When ordered Sn<sub>0.5</sub>Si<sub>0.5</sub>C [No. 160] is calculated with DFT-PBEsol, the C<sub>13</sub> is 65.38 GPa, the C<sub>33</sub> is 401.7 GPa and the C<sub>44</sub> is 99.52 GPa. We ran DFT-PBEsol on Cu2 Ir1 [No. 139] and found that its C<sub>13</sub> is 193.9 GPa, its C<sub>33</sub> is 231.2 GPa and its C<sub>44</sub> is 119.9 GPa. We ran DFT (LDA) on GeSe2 [P-3m1] and found that its C<sub>13</sub> is 36.30 GPa, its C<sub>33</sub> is 30.36 GPa, its C<sub>44</sub> is 10.79 GPa and its Voigt-Reuss-Hill Poisson ratio ν<sub>VRH</sub> is 0.325. We ran DFT-PBE on Fe1 Mn2 [No. 164] (remark: doubtful) and found that its C<sub>13</sub> is 152.8 GPa, its C<sub>33</sub> is 543.0 GPa, its C<sub>44</sub> is 122.1 GPa, its Voigt-Reuss-Hill Poisson ratio ν<sub>VRH</sub> is 0.290, its longitudinal sound velocity v<sub>l</sub> (polycrystalline) is 7.334 km/s and its transverse sound velocity v<sub>t</sub> of the polycrystalline aggregate is 3.987 km/s.